Simulation summary

[PBEsol] Na3AuO2 [P42/mnm], (100) surface, 4.8 Å film: electron affinity (EA) = 1.66 eV
[HISS+SOC] CsHSe, (100)-oriented slab, about 10 Å thick (on the ordered crystal's own axes), with Rb for the outermost Cs: electron affinity (EA) = 1.31 eV
[r2SCAN+rVV10] CaSn2Te3 [P-3m1], (10-10)-oriented surface, 11.6 Å film: electron affinity (EA) = 4.16 eV
[PBEsol] LiCaAs [P4/nmm], (001) surface, 13.7 Å film: electron affinity (EA) = 1.74 eV
[LAK] ordered AgCl0.5Br0.5 [Fmm2], (010)-oriented surface, 5.9 Å film: electron affinity (EA) = 3.84 eV
[SOGGA] PbZnSeTe [P3m1], sheet, 2 layers (remark: doubtful): electron affinity (EA) = 4.82 eV
[r2SCAN] In3AlN3P [Cm], (010)-oriented surface, 7.1 Å film: electron affinity (EA) = 3.95 eV
[r2SCAN+D3(BJ)] CuP2BiSe6 [R-3], sheet, 2 layers: electron affinity (EA) = 4.02 eV
[r2SCAN+D3(BJ)-ATM] CaLa2ZrO6 [P21/c], (010)-oriented surface, 9.0 Å film: electron affinity (EA) = 1.79 eV
[rVV10] Bi4Sb2Se4Te5 [Cm], nanosheet, 2 layers (remark: doubtful): electron affinity (EA) = 4.91 eV
[r2SCAN] Cd3ZnSe3Te [Cm], (010)-oriented surface, 10.7 Å film: electron affinity (EA) = 4.01 eV
[r2SCAN] Sn2ZnO3 [Pmmn], sheet, 2 layers: electron affinity (EA) = 2.92 eV
[r2SCAN] MgSn2Sb2 [Cmc21], (010)-oriented surface, 8.6 Å film: electron affinity (EA) = 4.27 eV
[r2SCAN+D3(BJ)-ATM] GaAl2AsSb2 [I-4m2], (100)-oriented surface, 6.4 Å film: electron affinity (EA) = 4.82 eV
[mTASK] MgGeO3 [P21/m], sheet, 1 layer: electron affinity (EA) = 2.02 eV
[r2SCAN] Pb3SeTe2 [Pmmn], (010) surface, 6.4 Å film: electron affinity (EA) = 3.09 eV
[PBEsol] Pb4SSe2Te [R3m], (11-20) surface, 8.7 Å film: electron affinity (EA) = 3.70 eV
[LAK] Al2NP [R3m], (11-20)-oriented surface, 6.9 Å film: electron affinity (EA) = 3.54 eV
[HSE06+D3(BJ)] Pt3TeS5 [Cm], nanosheet, 2 layers (remark: doubtful): electron affinity (EA) = 4.05 eV
[r2SCAN] HNiOCl [R3m], (010)-oriented surface, 6.5 Å film: electron affinity (EA) = 4.76 eV
[r2SCAN+D3(BJ)] HfSnS4 [Pmc21], sheet, 3 layers: electron affinity (EA) = 6.21 eV
[r2SCAN] GaAlBAs3 [Cm], (010)-oriented surface, 5.6 Å film: electron affinity (EA) = 4.93 eV
[PBEsol+D3] InGa2P2Sb [Cm], (010) surface, 4.1 Å film: electron affinity (EA) = 3.65 eV
[HSE06] CaAg2S2 [P-3m1], (11-20)-oriented surface, 4.1 Å film: electron affinity (EA) = 3.10 eV
[TM] PbSnSSe [P21/m], (010) surface, 8.4 Å film: electron affinity (EA) = 3.45 eV
[HSE06] CsBr2 [I4/mmm], (100)-oriented surface, 12.2 Å film: electron affinity (EA) = 3.30 eV
[HSEsol] AgBr, (110)-oriented slab, about 14 Å thick, with Na for the outermost Ag: electron affinity (EA) = 2.95 eV
[r2SCAN] Ga2AlPAs2 [Imm2], (010) surface, 4.0 Å film: electron affinity (EA) = 3.60 eV
[PBEsol] K2NaNbSe4 [I-42m], (100)-oriented surface, 12.0 Å film: electron affinity (EA) = 4.00 eV
[TASK] WSe2, nanosheet: electron affinity (EA) = 3.44 eV
[WC] SnGe2 [C2/m], (100)-oriented surface, 9.0 Å film, hydrogen-capped: electron affinity (EA) = 4.00 eV
[BLYP] La2NBi [P4/nmm], (100)-oriented surface, 9.5 Å film: electron affinity (EA) = 1.72 eV